DFT results

According to PBEsol, Si: silicon with 1 B and 1 P added, and 4 Si removed, structure 9123a6 has an energy from the start of -0.30 eV.